ZrCl4 on the clean TiN(111) surface, Ti-terminated, intact molecule, surface coverage 1.08 nm^-2 | r2SCAN+rVV10 (remark: partly dissociated, with a bond stretched by over 18%; may include a change of the slab's magnetic state; the slab's magnetism is unchecked; the slab's magnetism is probably much exaggerated; at best metastable, as a reacted form is lower in r2SCAN+rVV10) | shortest Zr_ads–Ti_surf bond distance 2.55 Å | shortest Cl_ads–Ti_surf bond distance 2.46 Å | largest Zr-Cl bond length change upon adsorption 0.497 Å